Calculated properties

- bare Pt(111) surface, one impact of a neutral 14.3 eV Xe atom, incident at 45° from the normal, on a line that passes 1.61 Å from Pt at the top and 0.84 Å from Pt at the top, slab at 0 K: r2SCAN molecular dynamics (remark: one trajectory, not a mean) maximum depth reached by the incident Xe (zero at the highest slab atom, positive into the slab) -1.82 Å, distance of closest approach between the projectile and any Pt atom 2.07 Å, maximum Pt recoil energy in the slab 2.46 eV